Computed values

Q: What does DFT (r2SCAN) give for Zn2InPN4 (Pmn21) (remark: signs depend on the cell's orientation)?
A: The Pockels coefficient (r33) is -0.69 pm/V, the Pockels coefficient (r51) is 0.53 pm/V, the Pockels coefficient (r23) is -0.26 pm/V, the Pockels coefficient (r13) is 0.15 pm/V and the Pockels coefficient (r42) is 0.06 pm/V.

Q: What does DFT (r2SCAN) give for Ba5Au2O8 (I4/mmm) (for T = 600 K)?
A: The lattice thermal conductivity within one 100 nm grain (a) is 1.2 W/(m K), the lattice thermal conductivity within one 100 nm grain (b) is 1.2 W/(m K) and the lattice thermal conductivity within one 100 nm grain (c) is 1.3 W/(m K).

Task: estimate the DFT (r2SCAN) result for BaGe(BO3)2 (R-3).
Answer: rms displacement along one axis at 298 K (Ba) 0.089 Å, rms displacement along one axis at 298 K (Ge) 0.066 Å, rms displacement along one axis at 298 K (B) 0.073 Å and rms displacement along one axis at 298 K (O) 0.088 Å

Task: estimate the r2SCAN+rVV10 and r2SCAN result for ordered Mg0.5Cd0.5Te (Pmn21).
Answer: elastic constant (C11) 59.0 GPa, elastic constant (C12) 33.9 GPa, elastic constant (C13) 28.4 GPa, elastic constant (C22) 57.4 GPa, elastic constant (C23) 27.6 GPa and elastic constant (C33) 67.7 GPa